Simulation summary

[r²SCAN] rhodium interstitial in amorphous GeO2, charge +1, mean over cells' lowest sites (remark: this method missed its lab check; a learned potential made the glass): distance from Rh to its nearest atom = 2.13 Å
[RPBE] Ni (No. 225), rhodium replacing nickel at the pure edge (1/2)⟨110⟩ dislocation, Burgers vector 1/2⟨110⟩, line along ⟨112⟩, glide plane (111), one defect per 8.7 Å of line: distance from Rh to its nearest atom (in the bulk) = 2.54 Å, Löwdin charge of Rh (in the bulk) = -0.14 e, Hirshfeld moment of Rh (in the bulk) = 0.60 μB